PET-OMat-S (machine-learned potential) gives ordered Mg0.75Hg0.25O (Pmm2, No. 25) a bulk modulus B0 of 112 GPa.
DFT-PBEsol gives ordered Cd0.5Mg0.5S0.5Se0.5 (Cm, No. 8) a bulk modulus B0 of 54 GPa.
DFT (r2SCAN) predicts that Ti3GaN (P4/mbm, No. 127) has a bulk modulus B0 of 175 GPa.
PET-OMAD-S (machine-learned potential) predicts that KRhO2 (P63/mmc, No. 194) has a bulk modulus B0 of 127 GPa.